Calculated properties

At the HSE06 on r²SCAN geometries level, a Ga atom (bonded to 5 O at 1.86 to 2.03 Å) in amorphous 1:4:1 indium-gallium-zinc oxide (defect-free quenched configuration #3) (remark: such values missed their lab check; a learned potential made the glass; the sign means little, as η is near 1) shows a C_Q (e²qQ/h) of ⁷¹Ga of -9.5 MHz.
According to HSE06 on r²SCAN geometries, a Ga atom (bonded to 5 O; 3.81 Å from the defect) at an O vacancy holding one H (charge +1; as H on metal; the missing O was bonded to 2 Ga and 1 Zn; nearest metals Ga at 1.6 Å, Zn at 1.9 Å, Ga at 2.1 Å, Zn at 3.4 Å and Zn at 3.7 Å) in amorphous Ga-Zn mixed oxide with a molar Ga-to-Zn ratio of 2:1 (remark: such values missed their lab check; a learned potential made the glass) has a C_Q (e²qQ/h) of ⁷¹Ga of 17.5 MHz.
At the LAK on r²SCAN geometries level, a Ga atom (bonded to 4 O; to 5 O without the defect; 2.28 Å from the defect) at an O vacancy (charge +2; the missing O was bonded to 3 Ga; nearest metals Ga at 2.3 Å, Ga at 2.3 Å, Ga at 2.5 Å, Ga at 3.1 Å and Ga at 3.1 Å) in Ga$_{2}$O$_{3}$ (amorphous) (remark: such values missed their lab check; a learned potential made the glass) shows a C_Q (e²qQ/h) of ⁷¹Ga of -16.6 MHz.
According to HSE06 on r²SCAN geometries, a Ga atom (bonded to 4 O; 3.07 Å from the defect) at interstitial H (charge +1; as a hydroxyl; nearest metals Ga at 2.3 Å, Ga at 2.5 Å, Zn at 2.6 Å, Ga at 2.6 Å and Zn at 3.1 Å) in amorphous Ga-Zn oxide (Ga:Zn = 5:1) (remark: such values missed their lab check; a learned potential made the glass) has a C_Q (e²qQ/h) of ⁷¹Ga of -21.0 MHz.
According to r²SCAN, a Ga atom (bonded to 4 O; 3.87 Å from the defect) at interstitial H (charge -1; as H on metal; nearest metals Ga at 1.6 Å, Zn at 2.1 Å, In at 2.8 Å, Zn at 3.0 Å and Zn at 3.2 Å) in amorphous 1:2:1 indium-gallium-zinc oxide (remark: such values missed their lab check; a learned potential made the glass; usually not the lowest form at this charge) has a C_Q (e²qQ/h) of ⁷¹Ga of 20.2 MHz and a η$_{Q}$ of 0.61.
According to LAK on r²SCAN geometries, a Ga atom (bonded to 5 O; 2.39 Å from the defect) at interstitial H (charge +1; as a hydroxyl; nearest metals Ga at 2.4 Å, In at 2.6 Å, In at 2.7 Å, In at 2.9 Å and Ga at 3.1 Å) in amorphous In-Ga mixed oxide with a molar In-to-Ga ratio of 1:2 (remark: such values missed their lab check; a learned potential made the glass) has a C_Q (e²qQ/h) of ⁷¹Ga of -15.8 MHz.
At the r²SCAN level, a Ga atom (bonded to 3 O and 1 H; to 4 O without the defect; 1.68 Å from the defect) at an O vacancy holding one H (charge -1; as H on metal; the missing O was bonded to 2 In and 2 Ga; nearest metals Ga at 1.7 Å, Ga at 1.9 Å, In at 2.9 Å, In at 3.4 Å and In at 3.4 Å) in amorphous 3:2:1 indium-gallium-zinc oxide (remark: such values missed their lab check; a learned potential made the glass; it may ionize in a larger cell; metals trap two of the electrons, and in HSE06 such forms are almost never as stable as charge +1; includes a lasting rearrangement of the glass) shows a C_Q (e²qQ/h) of ⁷¹Ga of -23.4 MHz and a η$_{Q}$ of 0.60.
At the LAK on r²SCAN geometries level, a Ga atom (bonded to 4 O; 3.68 Å from the defect) at an O vacancy holding one H (charge -1; as H on metal; the missing O was bonded to 1 Ga and 3 Zn; nearest metals Ga at 1.6 Å, Zn at 1.8 Å, Zn at 2.1 Å, Zn at 2.7 Å and Ga at 3.2 Å) in amorphous Ga-Zn mixed oxide with a molar Ga-to-Zn ratio of 1:5 (remark: such values missed their lab check; a learned potential made the glass; metals trap two of the electrons, and in HSE06 such forms are almost never as stable as charge +1) shows a C_Q (e²qQ/h) of ⁷¹Ga of -11.3 MHz.
According to LAK on r²SCAN geometries, a Ga atom (bonded to 5 O; 3.79 Å from the defect) at an O vacancy holding one H (charge -1; as H on metal; the missing O was bonded to 1 In, 2 Ga and 1 Zn; nearest metals In at 1.6 Å, Ga at 2.0 Å, Ga at 2.1 Å, Zn at 2.7 Å and Ga at 3.5 Å) in amorphous 2:3:1 indium-gallium-zinc oxide (remark: such values missed their lab check; a learned potential made the glass; it may ionize in a larger cell; metals trap two of the electrons, and in HSE06 such forms are almost never as stable as charge +1) has a C_Q (e²qQ/h) of ⁷¹Ga of 10.7 MHz.
According to HSE06 on r²SCAN geometries, a Ga atom (bonded to 5 O at 1.84 to 2.22 Å) in amorphous In-Ga mixed oxide with a molar In-to-Ga ratio of 2:1 (defect-free quenched configuration #6) (remark: such values missed their lab check; a learned potential made the glass) has a C_Q (e²qQ/h) of ⁷¹Ga of -26.4 MHz.
At the HSE06 on r²SCAN geometries level, a Ga atom (bonded to 4 O at 1.82 to 1.93 Å) in amorphous In-Ga mixed oxide with a molar In-to-Ga ratio of 1:5 (defect-free quenched configuration #8) (remark: such values missed their lab check; a learned potential made the glass) shows a C_Q (e²qQ/h) of ⁷¹Ga of 35.0 MHz.
At the LAK on r²SCAN geometries level, a Ga atom (bonded to 4 O; 3.74 Å from the defect) at an O vacancy holding one H (charge +1; as H on metal; the missing O was bonded to 2 In and 1 Zn; nearest metals In at 2.1 Å, Zn at 2.5 Å, Zn at 2.6 Å, In at 2.7 Å and Zn at 3.2 Å) in amorphous 2:1:2 indium-gallium-zinc oxide (remark: such values missed their lab check; a learned potential made the glass) shows a C_Q (e²qQ/h) of ⁷¹Ga of 10.2 MHz.
According to LAK on r²SCAN geometries, a Ga atom (bonded to 4 O; 3.94 Å from the defect) at an O vacancy (charge 0; the missing O was bonded to 2 Ga and 1 Zn; nearest metals Ga at 1.2 Å, Ga at 1.6 Å, Zn at 2.1 Å, Zn at 2.8 Å and Ga at 3.2 Å) in amorphous Ga-Zn mixed oxide with a molar Ga-to-Zn ratio of 1:1 (remark: such values missed their lab check; a learned potential made the glass) has a C_Q (e²qQ/h) of ⁷¹Ga of -9.7 MHz.